According to RPBE, a single molybdenum adatom on Al(111) whose surface layer is a quarter Mn (remark: the same calculation in r2SCAN+rVV10 missed its lab check on metal adatoms; the adatom is metastable, as it's lower once it enters or rearranges the surface; the adatom is partly embedded, or the surface buckles under it; the added element's arrangement is assumed) has an adatom binding energy relative to the free atom (negative = bound) of -4.271 eV.